Computed values

Formula, Space group, System, Theory, Valence band maximum below the vacuum level [eV]
arsenopyrite-type RhP2, P21/c, "(100) surface, 10.6 Å film", HSE06, 5.57